Calculations on the reaction Zn-O + NH3 → Zn-NH2 + H-O of one molecule with one Zn-O bond in vitreous ZnSnO3 (at one 1.96 Å bond picked for a low product, with the attacked Zn bonded to 4 O, and the leaving O to 3 Zn and 1 Sn at angles of 98°, 109° and 148° to the bond, in the product) with r2SCAN+rVV10 (remark: a learned potential made the glass; other bonds change too; the attacked bond doesn't fully break) yield a Bader effective charge of the Zn being attacked of 1.28 e, an atoms-in-molecules (AIM) net charge of the leaving oxygen of -1.28 e, an atoms-in-molecules (AIM) net charge of the molecule's nitrogen of -1.38 e and a Bader charge on the transferred H atom of 0.62 e.
With r2SCAN+rVV10, we obtain for the reaction Zn-O + H2 → Zn-H + H-O of one molecule with one Zn-O bond in amorphous InGaZnO4 (at one 2.05 Å bond picked as typical, with the attacked Zn bonded to 5 O, and the leaving O to 2 In and 2 Zn at angles of 94°, 101° and 118° to the bond, with the molecule beside it, before it reacts) (remark: a learned potential made the glass) a Bader effective charge of the Zn being attacked of 1.32 e, an atoms-in-molecules (AIM) net charge of the leaving oxygen of -1.25 e, a Bader effective charge of the attacking H atom from the molecule of 0.02 e and a Bader charge on the transferred H atom of -0.06 e.